Simulation summary

| Formula | System | Method | H-H distance in the transition state (breaking bond) [Å] | Magnitude of the transition state's imaginary frequency (rigid slab) [cm-1] | Net Bader charge on the adsorbate in the transition state [e] | Zero-point correction to the forward barrier [eV] |
|---|---|---|---|---|---|---|
| reaction H2* → 2 H* on Ni-terminated δ-Ni2Si(100) (axes b < a < c) precovered with 2.9 PF3 per nm² | lateral cell area: 1.05 nm² | rev-vdW-DF2 | 1.39 | 847 | -0.14 | -0.11 |